Simulation summary

yttrium-doped wurtzite AlN (8.33% of cation sites) with dopants filling consecutive basal planes in turn (no applied stress, Al44Y4N48 supercell, polarization reversed uniformly by way of the layered hexagonal phase) was studied in PBEsol, where its switched charge density along c divided by two (P_s) equals 127.9 μC cm⁻².
Within r²SCAN+rVV10, (Ga, Gd)-codoped w-AlN with Ga on 16.7% and Gd on 16.7% of cation sites (cell relaxed to zero stress, single Al32Ga8Gd8N48 SQS, all units switched together via the layered hexagonal phase) is found to have a switched charge density along c divided by two (P_s) of 121.4 μC cm⁻², an anion switching displacement relative to the cations (mean) of 1.189 Å and a Z* of an anion averaged over its travel of -2.98 e.